baddeleyite-type hafnium dioxide, complex of a Cu interstitial defect and Sr substituting for Hf (Cuᵢ–Sr_Hf), charge +2, spin 1/2, about C1 symmetry, nucleus: O with 1 O at 2.09 Å and 4 Hf at 2.15 to 2.45 Å, 2.09 Å from the atom with the most spin by HSE06 → p contribution to the site's PAW-sphere spin magnetisation 0.340 electrons
Si₂H₆* → SiH₃SiH₂* + H* on CoSi₂(111), Si-terminated, 0.7 iPr-DAD nm⁻² precoverage, 1.49 nm² cell, iPr-dad: 1,4-diisopropyl-1,4-diazabutadiene by optB88-vdW//rev-vdW-DF2 (remark: the same calculation in rev-vdW-DF2 missed its lab check on clean surfaces' barriers) → activation barrier relative to the adsorbed reactant 0.59 eV, reverse activation barrier from the separately adsorbed products 1.45 eV, apparent activation energy relative to the gas-phase reactant 0.01 eV
Br-covered 4H-SiC(112̄0) (bare starting surface, 7.5 Br nm⁻²), 1.07 nm² cell by HSE06//r²SCAN+rVV10 (remark: r2SCAN+rVV10 missed its lab check on level shifts) → ΔV_vac relative to the unmodified surface, referenced to the bulk-like potential in the slab interior 0.45 eV
monoclinic (P21/c) HfO2 with N on 3.12% of the anion sites and compensating vacancies on 1.56% of the O sites, clamped to the polar phase's (111) plane at +2% biaxial strain, in its own lowest orientation, Hf32O61N2 cell by HSE06 on r²SCAN+rVV10 geometries (remark: not checked against measurements) → highest occupied state relative to that of the polar Pca2_1 film (anion alignment) 0.03 eV, conduction band minimum relative to that of the polar Pca21 film (aligned at the anions) 0.02 eV
W(C₂H₅)F* fragmentation step giving WF* + C₂H₅* on an W(110) slab by r²SCAN+rVV10//rev-vdW-DF2 (remark: this method puts whole depositions too far uphill) → reaction energy E_rxn, non-interacting separate adsorbates -0.18 eV
orthorhombic Si₂N₂O (disilicon dinitride oxide) in Cmc2₁, complex of P substituting for Si and P substituting for Si (PSi–PSi), charge -1, spin 1/2, about C1 symmetry, nucleus: Si with 1 O at 1.63 Å and 3 N at 1.71 to 1.74 Å, 2.98 Å from the atom with the most spin by HSE06 (remark: this charge is never the stable one; the isotropic part lacks core polarization) → ²⁹Si isotropic hf coupling (Axx + Ayy + Azz)/3 -55.2 MHz, axial spin-dipolar term b of the ²⁹Si A-tensor (A∥ = a_iso + 2b) -2.66 MHz
wurtzite Zn0.67Mg0.33O with La on 4.17% of the cation sites and compensating vacancies on 2.08% of the cation sites, stress-free, one quasi-random Zn29Mg16La2O48 cell, single domain by HSE06 (remark: not checked against measurements) → elastic constant C11 185 GPa, elastic constant C12 102 GPa, elastic constant C13 89 GPa, elastic constant C33 170 GPa, elastic constant C44 44 GPa
the reaction RuCp2* → Ru(Cp)* + (Cp)* on Ru(10-15) precovered with 8.9 O per nm², 1.69 nm² cell by harmonic transition-state theory on r²SCAN+rVV10//rev-vdW-DF2 (remark: the same calculation in rev-vdW-DF2 missed its lab check on clean surfaces' barriers; the layer rearranges into a higher form than its reference, and a lower one may exist; an adsorbate's ring lies on the surface, and has nearly left its metal; the layer has a lower arrangement that the search missed; the search may have missed a lower arrangement of the layer; may be too fast, as any rise to the separated fragments isn't counted) → log10(kf/s⁻¹) at 200 °C 8.3, log10(kf/s⁻¹) at 300 °C 9.2, log10(kf/s⁻¹) at 400 °C 9.9
Ni_i in amorphous Y₂O₃, Fermi level at mid-gap by r2SCAN (remark: not checked against measurements; a learned potential made the glass) → charge state with the lowest formation energy 1 e
Si(110) surface with each topmost Si atom bonded to one H atom, etch step (*Si)(*SiH)SiF2 + F2(g) → (*SiH)SiF3 + *SiF (F2 breaking the Si-Si back bond; once the site has reacted with 1 HF), 1.25 nm² cell by r²SCAN+rVV10 (remark: not checked against measurements) → energy change on forming the product from the separated reactants -8.57 eV
the aqueous equilibrium [Sc(H2PO4)(H2O)5]²⁺ + H2PO4⁻ ⇌ [Sc(H2PO4)2(H2O)4]⁺ + H2O, ligand, in any protonation state: phosphate by ωB97M-V/C-PCM//B3LYP-D4 with no outer waters (remark: the same calculation in ωB97M-V/SMD missed its lab check) → log10 of the association constant at 25 °C 15.7
elementary step Ni(CH₂CHCH₂)₂* → Ni(CH₂CHCH₂)(CH₂CHCH)* + H* over Ni/Si-terminated NiSi(111) with 7.8 Ni adatoms per nm², 1.16 nm² cell by harmonic transition-state theory on rev-vdW-DF2 (remark: this method missed its lab check on clean surfaces' barriers; an adsorbed state may be short-lived; the barrier may be far too high, as the path may not begin at the reactant's lowest pose; a lower path, on which other bonds change too, may exist; may be too fast, as any rise to the separated fragments isn't counted) → log10(kf/s⁻¹) at 200 °C 2.0, log10(kf/s⁻¹) at 300 °C 3.8, log10(kf/s⁻¹) at 400 °C 5.1
unsupported 6-cation-layer (010) slab cleaved from ferroelectric o-Hf₀.₅Zr₀.₅O₂ (Pca21), polar axis c, Hf and Zr in alternate planes, 2×1 cell, bare, doped with 1 La for Hf and 1 interstitial H per 53 Å² cell, dopants in the outermost cation layer by PBEsol on r²SCAN+rVV10 geometries (remark: not checked against measurements) → dopant formation energy with H₂O and hexagonal La₂O₃ as sources and monoclinic HfO₂ as sink -1.996 eV per La, doping-induced change in the vacuum level difference (dopant-side surface minus opposite surface) -1.68 eV
orthorhombic (Pca2_1) ZrO₂(001) ferroelectric capacitor with Ti-terminated TiC(111) electrodes at zero bias, 8 cation planes thick, rock-salt TiC strained to fit the film, abrupt single-domain model, polarization counted from cubic fluorite by TASK on r²SCAN+rVV10 geometries (remark: not checked against measurements; the film became distorted at an interface) → electric field across the film thickness (negative when opposing the polarisation) -0.9 MV/cm
cubic PtAl₂ (platinum dialuminide) in Fm3̄m, Li substituting for Al (LiAl), rich limits set by the pure elements or spontaneous vacancies, ignoring other compounds by r2SCAN (remark: not checked against measurements) → solution energy of Li under Pt-rich conditions, relative to bulk Li -0.56 eV, solution energy of Li under Al-rich conditions, relative to bulk Li 0.89 eV
amorphous-phase In₂O₃, In atom (neighbours O at 2.07, 2.09, 2.17, 2.18 and 2.30 Å; nearest metal In at 3.14 Å; 5.12 Å from the defect) at an O vacancy with one H 3.3 Å away (charge 0; as H on metal; the missing O was bonded to 3 In; the metals nearest to the vacant site are In at 1.6 Å, In at 2.1 Å, In at 2.4 Å, In at 3.1 Å and In at 3.8 Å) by r2SCAN (remark: a learned potential made the glass; this form is never the stable one in HSE06) → s-channel spin population in the atom's projector augmented-wave sphere 0.004 electrons, p spin population ρp inside the atom's PAW sphere 0.002 electrons, d-orbital spin population in the atom's PAW sphere 0.001 electrons
a-InGaZnO (In:Ga:Zn = 1:3:2), O atom (bonded to 1 In, 1 Ga and 1 Zn; 3.55 Å from the defect) at an O vacancy holding one H (charge -1; as H on metal; the missing O was bonded to 2 Ga and 2 Zn; nearest metals Ga at 1.8 Å, Zn at 2.2 Å, Ga at 2.4 Å, Zn at 3.3 Å and Ga at 3.6 Å) by r2SCAN (remark: not checked against measurements; a learned potential made the glass; metals trap two of the electrons, and in HSE06 such forms are almost never as stable as charge +1; without the cell's charged background, about 0.2 eV higher per unit of positive charge; with the core hole its sign may differ) → initial-state O 1s core-level binding energy shift relative to the O average in the defect-free film -0.08 eV, defect-induced initial-state shift in the O 1s binding energy of the same atom 0.00 eV
ordered Hf₀.₅Zr₀.₅O₂ in Pc, complex of an O vacancy and Y substituting for Zr (VO–YZr), on the O site with 1 Hf + 2 Zr neighbours at a mean 2.11 Å, net spin 1 μB at charge +2 and 0 μB at charge +1 by HSE06 (remark: the host itself traps this carrier about as well) → transition level ε(+2/+1) measured from the VBM 0.44 eV, transition level ε(+2/+1) measured down from the CBM 5.18 eV
thermal ALD of Cu on Cu(111) from Cu(acac)2, then O3, then H2, doses: 10 Pa for 2 s then 100 Pa for 10 s then 100 Pa for 10 s, with 5 s purges, acac: acetylacetonate by a mean-field microkinetic model on optB88-vdW//rev-vdW-DF2 (worse than guessing on published processes) (remark: this model missed its lab check; the precursor already loosens a ligand as it lands; the model has no sink for the precursor's carbon, so any that stays limits growth; saturation is unsure, as dense layers rebuild the surface; self-limited growth) → net Cu growth per cycle at 100 °C 3.1 atoms/nm², net Cu growth per cycle at 200 °C 3.0 atoms/nm², net Cu growth per cycle at 300 °C 5.8 atoms/nm²
shorted SrRuO₃(001)/BaTiO₃(001)/SrRuO₃(001) MFM stack (tetragonal P4mm ferroelectric, SrO electrode termination), 17 cation planes thick, ending in TiO2, cubic perovskite SrRuO3 strained to fit the film, abrupt single-domain model, with Al in place of all the outermost cations at its top interface, polarized toward the top interface, reached by spontaneous reversal from the opposite polarity by r²SCAN+rVV10 (remark: not checked against measurements; sensitive to spin) → shift of the top interface's electron barrier from the stoichiometric interface's (with the stoichiometric capacitor polarized the opposite way) 0.25 eV
orthorhombic (Pca2_1) ZrO₂(001) ferroelectric capacitor with Ti-terminated TiN(111) electrodes at zero bias, 8 cation planes thick, rock-salt TiN strained to fit the film, abrupt single-domain model, polarization counted from cubic fluorite, with 1/2 O added for each outermost cation at its top interface, polarized toward the top interface, at the interface that the polarization points away from by r²SCAN+rVV10 (remark: not checked against measurements) → interfacial O–Ti contact density (O in the film, Ti in the electrode) 22.5 per nm², shortest contact distance between film O and electrode Ti atoms 2.08 Å, average O–Ti contact length (O in the film, Ti in the electrode) 2.15 Å, interfacial Zr–Ti contact density (Zr in the film, Ti in the electrode) 26.3 per nm², shortest contact distance between film Zr and electrode Ti atoms 2.92 Å, average Zr–Ti contact length (Zr in the film, Ti in the electrode) 3.45 Å
amorphous GaZnO_x (Ga/Zn = 5/1), O atom (bonded to 2 Ga and 1 Zn; 3.46 Å from the defect) at interstitial H (charge -1; as H on metal; nearest metals Ga at 1.6 Å, Ga at 1.7 Å, Ga at 2.8 Å, Ga at 3.0 Å and Ga at 3.1 Å) by r2SCAN (remark: not checked against measurements; a learned potential made the glass; usually not the lowest form at this charge; without the cell's charged background, about 0.2 eV higher per unit of positive charge; with the core hole its sign may differ) → initial-state O 1s core-level binding energy shift relative to the O average in the defect-free film 0.19 eV, defect-induced initial-state shift in the O 1s binding energy of the same atom 0.00 eV
hexagonal La2O3 in P-3m1, Cr on La's site, net spin 1 μB at charge +2 and 2 μB at charge +1 by HSE06 → ΔQ (+2/+1) 2.78 amu^½ Å, ΔR_max between charge states +2 and +1 0.18 Å
amorphous Zr2Al2O7, one Ar atom by PBE0-D3(BJ) on r²SCAN+rVV10 geometries (remark: not checked against measurements; a learned potential made the glass; in some cells a lower path may be missing, or one of the path's saddles is unconfirmed, so the barrier may be too low) → gas permeation barrier, taken as the maximum insertion energy along the easiest path through the glass with respect to the free gas (median of 5 supercells) 5.40 eV, median diffusion barrier over 5 cells (highest point on the lowest-barrier path through the glass, relative to the lowest-energy site) 4.02 eV